Computed values

Task: estimate the DFT-r2SCAN result for In2O3 (space group Ia-3) (bixbyite-type structure, in shear on (011) along [1-11], other stresses relaxed).
Answer: In-O bond length (most elongated bond of this type) under a shear strain of 17.5% 2.430 Å, In-O bond length (most elongated bond of this type) under a shear strain of 21% 2.544 Å, In-O bond length (most elongated bond of this type) under a shear strain of 24.5% 2.804 Å and In-O bond length (most elongated bond of this type) under a shear strain of 28% 3.066 Å